{"formula": "RbKCeBr6 (rubidium potassium cerium bromide)", "sg": "P-31c", "xc": "r²SCAN+rVV10", "average Bader volume per Rb atom [Å³]": 29.5, "average Bader volume per K atom [Å³]": 22.4, "average Bader volume per Ce atom [Å³]": 18.7, "average Bader volume per Br atom [Å³]": 44.5}
{"formula": "BaLa2F8 (barium lanthanum fluoride)", "sg": "C2/m", "xc": "DFT-r2SCAN", "bulk modulus (K) [GPa]": 57.7}
{"formula": "Mg-Zn compound Mg4Zn", "sg": "I4/m", "xc": "DFT-r2SCAN", "L*": 97, "CIELAB a* (+ red, − green)": 0.00, "b* value": 0.00, "CIELAB chroma C*": 0.00}
{"formula": "KLuO2 (potassium lutetium oxide)", "sg": "R-3m", "xc": "r²SCAN+SOC", "spin splitting ΔEVB [meV]": 0.00, "k-linear spin-splitting coefficient of the valence band [eV Å]": 0.00, "spin-orbit-induced spin splitting in the conduction band [meV]": 0.00, "conduction-band spin-splitting coefficient α [eV Å]": 0.00}
{"formula": "TaNbIrPt", "sg": "Pmmm", "xc": "DFT-r2SCAN", "shear modulus [GPa]": 124, "Young's modulus of elasticity [GPa]": 323, "Poisson's ratio (μ)": 0.30, "density ρ [g/cm³]": 17.2, "bulk modulus (K) [GPa]": 273, "elastic anisotropy index Aᵁ": 1.1}
{"formula": "Ti3Rh3Ge2Si", "sg": "P-62m", "xc": "DFT-r2SCAN", "plasma energy ħω_p [eV]": 2.46, "r.m.s. Fermi speed [×10⁵ m/s]": 1.82, "λ × ρ0 [×10⁻¹⁶ Ω m²]": 16.5, "minimum plasma energy ħω_p [eV]": 2.00, "highest plasma frequency ωp in any direction [eV]": 3.20, "ρ0λ along the best axis [×10⁻¹⁶ Ω m²]": 11.1}
{"formula": "V3MoRu", "sg": "C2/m", "xc": "DFT-r2SCAN", "unscreened plasma energy of the conduction electrons [eV]": 5.22, "smallest principal Drude plasma energy ħω_p [eV]": 5.05, "energy of the lowest-lying plasmon [eV]": 10.79, "solar energy absorption of an opaque layer [%]": 35, "daylight transmittance of a 10 nm film [%]": 12, "hyperbolic bandwidth [eV]": 0.00}
{"formula": "Zn2Al", "sg": "P-3m1", "xc": "DFT-r2SCAN", "absorptive part of the interband relative permittivity at 3 eV": 10, "absorptive part of the interband relative permittivity at 5 eV": 1.5}
{"formula": "Zn2(TeO3)F2", "sg": "Pnma", "xc": "DFT-r2SCAN", "average Bader volume per Zn atom [Å³]": 8.9, "average Bader volume per Te atom [Å³]": 17.1, "average Bader volume per O atom [Å³]": 13.3, "average Bader volume per F atom [Å³]": 12.3}
{"formula": "ZnH2Se2O8", "sg": "P21/c", "xc": "DFT-r2SCAN", "bulk modulus K [GPa]": 37}
{"formula": "Li4PaSe4", "sg": "C2/m", "xc": "DFT-r2SCAN", "ΔHf [eV per atom]": -1.51}
{"formula": "Zr-Ti-In compound ZrTi4In", "sg": "Cmmm", "xc": "DFT-r2SCAN", "product of resistivity and electron mean free path along the least favourable axis [×10⁻¹⁶ Ω m²]": 35.2}